Ti2ReB2 in P4/mbm | DFT (r2SCAN) | interband contribution to ε_2 at 3 eV: 23 | interband contribution to ε_2 at 5 eV: 12
ScNiRhSi2 in I-4m2, No. 119 | DFT (r2SCAN) | interband contribution to ε_2 at 3 eV: 11 | interband contribution to ε_2 at 5 eV: 8.2
Ca2LaAu6 in P6/mmm, No. 191 | DFT (r2SCAN) | interband contribution to ε_2 at 3 eV: 6.2 | interband contribution to ε_2 at 5 eV: 5.2
Y3InTe2 in Immm, No. 71 | r2SCAN+rVV10 | interband contribution to ε_2 at 0.5 eV: 25 | interband contribution to ε_2 at 0.75 eV: 25 | interband contribution to ε_2 at 1 eV: 21 | interband contribution to ε_2 at 1.25 eV: 17 | interband contribution to ε_2 at 1.5 eV: 14 | interband contribution to ε_2 at 2 eV: 10
MgRh3 in I4/mmm | DFT (r2SCAN) | interband contribution to ε_2 at 3 eV: 19 | interband contribution to ε_2 at 5 eV: 6.2
Mg5AgZn2 in I4/mcm, No. 140 | DFT (r2SCAN) | interband contribution to ε_2 at 0.5 eV: 200 | interband contribution to ε_2 at 0.75 eV: 118 | interband contribution to ε_2 at 1 eV: 94 | interband contribution to ε_2 at 1.25 eV: 51 | interband contribution to ε_2 at 1.5 eV: 26 | interband contribution to ε_2 at 2 eV: 13
YScZn2Sn2 in P6_3/mmc, No. 194 | DFT (r2SCAN) | interband contribution to ε_2 at 0.5 eV: 12 | interband contribution to ε_2 at 0.75 eV: 21 | interband contribution to ε_2 at 1 eV: 25 | interband contribution to ε_2 at 1.25 eV: 25 | interband contribution to ε_2 at 1.5 eV: 38 | interband contribution to ε_2 at 2 eV: 23
TaNbPdPt in P4mm | DFT (r2SCAN) | interband contribution to ε_2 at 0.5 eV: 28 | interband contribution to ε_2 at 0.75 eV: 31 | interband contribution to ε_2 at 1 eV: 41 | interband contribution to ε_2 at 1.25 eV: 35 | interband contribution to ε_2 at 1.5 eV: 29 | interband contribution to ε_2 at 2 eV: 23